Cu2Sb (P4/nmm), (001) surface, 6.2 Å film; DFT (PBE); work function φ: 4.75 eV
B27 TiSi, (010) surface, film thickness 7.2 Å; DFT (PBE); work function φ: 4.01 eV
EuZn3 (Fm-3m, #225), (110) surface, film thickness 4.7 Å; DFT (PBEsol); work function φ: 2.84 eV
W4GaS8 (F-43m, #216), (001) surface, film thickness 14.7 Å; DFT (PBE); work function φ: 4.64 eV
HfTiN2 (P4/mmm), (110) surface, 4.4 Å film; DFT (PBEsol); work function φ: 2.68 eV
CaIn2 (P6_3/mmc, #194), (11-20) surface, film thickness 7.3 Å; DFT (PBEsol); work function φ: 3.81 eV
Nb2WMo2 (Fmm2), (010) surface, 4.6 Å film; DFT (PBEsol); work function φ: 4.21 eV
Ti (Fm-3m), (110) surface, 5.7 Å film; DFT (PBE); work function φ: 2.65 eV; vs observed: Ti (P63/mmc): work function 4.33 eV (approximate)